Calculated properties

compound & symmetry & system & theory & Ca magnetic moment at the saddle point [μ_B] & relaxation volume at the saddle point [Å^3] & closest Ca-Ti contact in the saddle-point configuration [Å] & closest Ca-Al contact in the saddle-point configuration [Å] \\
\hline
Ti2AlN (titanium aluminum nitride) & P6_3/mmc, no. 194 & vacancy-mediated migration of Ca, replacing aluminum, with an aluminum-site vacancy as its partner & r2SCAN meta-GGA & 0 & 13.2 & 2.76 & 3.01 \\